First-principles data

With DFT-r2SCAN, we obtain for HfAu2MgS4 (P2/m) (temperature: 300) a c-axis κ_lat at 300 K from first-principles Boltzmann transport (r²SCAN) of 4.86 W m⁻¹ K⁻¹.